Calculated properties

Formula, System, Theory, Remark, Result
amorphous InGaZnO4 of low density (5.24 g/cm³), "O atom (neighbours Zn at 1.92 Å (which has 3 O), Zn at 1.94 Å (4 O), In at 2.08 Å (5 O); 2.77 Å from the defect) at interstitial H (charge -1; as H on metal; nearest metals Zn at 1.8 Å, In at 1.9 Å, In at 2.8 Å, Ga at 2.8 Å and In at 3.1 Å)", LAK on r²SCAN geometries, such values missed their lab check; a learned potential made the glass; usually not the lowest form at this charge, quadrupole coupling C_Q of ¹⁷O 3.47 MHz; field-gradient asymmetry η 0.84
"In-Ga-Zn oxide (amorphous, 5:1:3 metal atomic ratio)", "O atom (bonded to 3 In and 1 Zn; 2.46 Å from the defect) at interstitial H (charge -1; as H on metal; nearest metals In at 1.9 Å, In at 2.1 Å, Ga at 2.2 Å, Zn at 3.0 Å and Zn at 3.1 Å)", LAK on r²SCAN geometries, such values missed their lab check; a learned potential made the glass; usually not the lowest form at this charge, quadrupole coupling C_Q of ¹⁷O 3.19 MHz
"In-Ga-Zn oxide (amorphous, 1:3:2 metal atomic ratio)", "O atom (bonded to 2 Ga and 1 Zn; 3.08 Å from the defect) at interstitial H (charge +1; as a hydroxyl; nearest metals Ga at 2.3 Å, Zn at 2.7 Å, In at 2.7 Å, Ga at 2.9 Å and In at 2.9 Å)", HSE06 on r²SCAN geometries, such values missed their lab check; a learned potential made the glass, quadrupole coupling C_Q of ¹⁷O 5.48 MHz
a-In-Zn-O (cation ratio In:Zn = 1:1), "O atom (bonded to 2 In and 2 Zn; 3.85 Å from the defect) at interstitial H (charge -1; as H on metal; nearest metals Zn at 1.7 Å, In at 1.8 Å, Zn at 2.5 Å, In at 2.8 Å and Zn at 3.3 Å)", LAK on r²SCAN geometries, such values missed their lab check; a learned potential made the glass; usually not the lowest form at this charge, quadrupole coupling C_Q of ¹⁷O -2.34 MHz
amorphous In-Zn oxide (In:Zn = 1:3), "O atom (bonded to 4 Zn; 3.11 Å from the defect) at an O vacancy (charge +2; the missing O was bonded to 2 In and 2 Zn; nearest metals In at 1.6 Å, Zn at 2.8 Å, In at 2.8 Å, Zn at 3.2 Å and Zn at 3.2 Å)", LAK on r²SCAN geometries, such values missed their lab check; a learned potential made the glass; includes a lasting rearrangement of the glass, quadrupole coupling C_Q of ¹⁷O 2.91 MHz
"In-Ga-Zn oxide (amorphous, 1:1:2 metal atomic ratio)", "O atom (bonded to 2 Ga and 1 Zn; 2.57 Å from the defect) at an O vacancy holding one H (charge -1; as H on metal; the missing O was bonded to 1 Ga and 2 Zn; nearest metals Ga at 1.8 Å, Zn at 2.0 Å, Zn at 2.6 Å, Zn at 3.2 Å and Zn at 3.7 Å)", LAK on r²SCAN geometries, "such values missed their lab check; a learned potential made the glass; it may ionize in a larger cell; metals trap two of the electrons, and in HSE06 such forms are almost never as stable as charge +1; includes a lasting rearrangement of the glass", quadrupole coupling C_Q of ¹⁷O 5.03 MHz
"In-Ga-Zn oxide (amorphous, 3:1:1 metal atomic ratio)", "O atom (bonded to 4 In; 3.77 Å from the defect) at an O vacancy (charge 0; the missing O was bonded to 3 In; nearest metals In at 1.7 Å, In at 2.0 Å, In at 2.6 Å, Zn at 3.3 Å and In at 3.6 Å)", LAK on r²SCAN geometries, such values missed their lab check; a learned potential made the glass, quadrupole coupling C_Q of ¹⁷O -2.99 MHz
"In-Ga-Zn oxide (amorphous, 1:2:1 metal atomic ratio)", "O atom (bonded to 2 Ga and 2 Zn at 1.82 to 2.32 Å), defect-free, melt-quenched sample 2", HSE06 on r²SCAN geometries, "such values missed their lab check; a learned potential made the glass; the sign means little, as η is near 1", quadrupole coupling C_Q of ¹⁷O -3.68 MHz